Calculated properties

When Ba₈Mn₈O₂₃ (Amm2) is calculated with r2SCAN+U, the shear modulus is 46 GPa and the Young's modulus is 119 GPa.

We ran r²SCAN on ZrTa₂C₂ (C2/c) and found that its shear modulus is 120 GPa and its Young's modulus is 306 GPa.

We ran r²SCAN on NaCaAsO₄ (Pnma) and found that its shear modulus is 36 GPa and its Young's modulus is 92 GPa.

When Sr₃RuO₆ (R3̄) is calculated with r²SCAN, the shear modulus is 31 GPa and the Young's modulus is 84 GPa.

We ran r²SCAN on PbTi₂O₆ (P3̄1m) and found that its shear modulus is 87 GPa and its Young's modulus is 225 GPa.

We ran r2SCAN+U+rVV10 on LiSnVO₄ (Imma) and found that its shear modulus is 70 GPa and its Young's modulus is 176 GPa.

When Hf₂Zr₃In₃ (Immm) is calculated with r²SCAN, the shear modulus is 46 GPa and the Young's modulus is 121 GPa.

We ran r²SCAN on Ca₂ZrTiSi₂O₁₀ (P1̄) and found that its shear modulus is 71 GPa and its Young's modulus is 180 GPa.

We ran r²SCAN on TiMo₃B₄ (Amm2) and found that its shear modulus is 207 GPa and its Young's modulus is 505 GPa.

We ran r²SCAN on TlCr₃S₅ (C2/m) and found that its shear modulus is 36 GPa and its Young's modulus is 88 GPa.

When AgAsO3 (R-3) is calculated with r²SCAN, the shear modulus is 32 GPa and the Young's modulus is 88 GPa.

When Ca5Y3Se8 (R-3m) is calculated with r2SCAN+rVV10, the shear modulus is 42.2 GPa and the Young's modulus is 104 GPa.

We ran r2SCAN+U on BaNi2(AsO4)2 (R-3) and found that its shear modulus is 45 GPa and its Young's modulus is 112 GPa.

When iron monouranate (Pca2₁) is calculated with r2SCAN+U, the shear modulus is 53 GPa and the Young's modulus is 141 GPa.

We ran r²SCAN on Fe3Rh4Ge (P4/mmm) and found that its shear modulus is 87 GPa and its Young's modulus is 229 GPa.

Measurements on MgAl2O4 (Fd-3m) find a shear modulus of 107 GPa (cubic, polycrystal, 293 K) and a Young's modulus of 260 GPa (spinel, typical, dense ceramic). When magnesium aluminum oxide spinel is calculated with r2SCAN+rVV10, the shear modulus is 107 GPa and the Young's modulus is 272 GPa.